Calculated properties

Q: What does DFT-r2SCAN give for NaSH (space group P21/m)?
A: The distance to the next valence band is 0.00 eV.

Q: What does DFT-r2SCAN give for Ta2Ba5O10 (space group Cmc21, #36)?
A: The distance to the next valence band is 0.00 eV.